DFT results

Compound; Space group; Method; Result
rhombohedral perovskite CuLaO3; -; r²SCAN; "elastic stiffness C11 255 GPa; elastic stiffness C12 142 GPa; elastic stiffness C13 125 GPa; elastic stiffness C33 293 GPa; elastic stiffness C44 80.8 GPa; elastic stiffness C14 18.3 GPa"
Li4PtSiO6; C2; r²SCAN; "conduction-band effective mass 6° off the bc-plane normal 5.2 m₀; conduction-band effective mass along b 5.8 m₀; conduction-band effective mass at 6° from the c axis 6.0 m₀"
Ag2CmO4; C2/c, No. 15; r²SCAN; cell volume per atom 13.2 Å^3/atom
In6Ag6Ca; Immm, No. 71; r²SCAN; cell volume per atom 21.1 Å^3/atom
ZnCdTeSe; R3m, No. 160; r²SCAN+rVV10; ΔE(VB1–VB2) 0.00 eV
PaRbF6; Cmme, No. 67; HSE; theoretical band gap Eg 6.38 eV
Ce2SrBaO6; P2_1/m, No. 11; r²SCAN; "Sr NQCC (absolute value) 50.3 MHz; frequency of the uppermost Sr NQR line 8.38 MHz"
UBa3Rb2S6; C2/m, No. 12; HSE; theoretical smallest direct band-gap energy Eg,dir 2.86 eV
PmNd2Na3Te6; C2/m, No. 12; r²SCAN+rVV10; cell volume per atom 32.7 Å^3/atom
Al2Mg; P6_3/mmc, No. 194; r²SCAN; "Re εr at 633 nm wavelength -38; ε2 at 633 nm 25"
VAg3O4; Pmn2_1, No. 31; r²SCAN; band gap Eg neglecting spin-orbit coupling (r2SCAN) 1.15 eV
Pd2Ni2TiZrHfAs4; Pm, No. 6; r²SCAN; "Drude plasma frequency 0.98 eV; root mean square (RMS) electron velocity on the Fermi surface 1.98 ×10⁵ m/s; electrical resistivity times electron MFP 112 ×10⁻¹⁶ Ω m²; min. plasma freq. 0.76 eV; ħω_p (max) 1.08 eV; resistivity–mean free path product along the best axis 92.6 ×10⁻¹⁶ Ω m²"
BiPt6Mg; P4/mmm, No. 123; r²SCAN; bulk modulus B0 196 GPa
NiLuF6; C2/m, No. 12; r²SCAN+U; "absolute difference between majority- and minority-spin VBM energies 0.81 eV; CBM offset between the two spin channels 1.61 eV"
Bi2RaO4; C2/m, No. 12; r²SCAN+rVV10 shifted to the HSE06 gap; "589 nm refractive index along an indicatrix axis inclined at 28° to a 2.19; index of refraction at 589 nm for light polarized 29° from the c-axis 2.21; real part of the refractive index for E ∥ b at 589 nm 2.31"
Ag3TeSe2; P2_1/m, No. 11; r²SCAN+rVV10; mean imaginary part of the interband dielectric function from 800 to 2500 nm 16